Calculated properties

Crystal & Symmetry & System & Functional & Mean transverse strain ε_trans [%] \\
\hline
K2NiF4-type Ba₂ZrO₄ & - & ε_[110] = +1.5%, uniaxial & PBE & -0.401 \\
PbSiGe₂ & P3m1 & ε_[0001] = -1.5%, uniaxial & r2SCAN & 0.280 \\
ordered MoSe₀.₅Te₁.₅ & P3m1 & ε_[0001] = +1%, uniaxial & rVV10 & -0.085 \\
InGaNAs & P3m1 & ε_[11-20] = +1.2%, uniaxial & PBEsol & -0.374 \\